Computed values

Crystal; System; Functional; Remark; Result
single gas-phase pair of neutral B and Y atoms; lowest state found, classical two-body scattering using the repulsive portion of V(R), COM collision energy; scalar-relativistic Hartree-Fock; not checked against measurements; "σm at 100 eV 2.47 Å²; σm at 300 eV 1.36 Å²; σm at 1000 eV 0.599 Å²; σm at 3000 eV 0.248 Å²"
gaseous BMe2(NSi2H6)⁺; doublet, cation of: (disilylamino)dimethylborane; ωB97X-D3(BJ); -; "net atomic charge of boron in the Hirshfeld scheme 0.25 e; net Hirshfeld charge of each methyl (CH3) ligand 0.08 e; Hirshfeld charge on the disilylamido ligand 0.60 e; Hirshfeld spin density on B 0.04; Hirshfeld ρs per Me ligand 0.08; Hirshfeld spin population on the disilylamido ligand 0.80"